PBEsol on r2SCAN geometries gives Be dissolved in vanadium mononitride (VN) (P-6m2, hexagonal) (chemical-potential range limited by precipitation of the pure elements or by vacancies forming spontaneously, without other compounds as competing phases) (remark: the same calculation in r2SCAN missed its lab check; a structure wasn't relaxed in its final electronic state; this route is in doubt) an equilibrium activation energy of diffusion by V vacancies, from its most stable site (V-rich) of 8.01 eV, an equilibrium activation energy of diffusion by N vacancies, from its most stable site (V-rich) of 5.13 eV, an equilibrium activation energy of diffusion by V vacancies, from its most stable site (N-rich) of 3.62 eV and an equilibrium activation energy of diffusion by N vacancies, from its most stable site (N-rich) of 11.76 eV.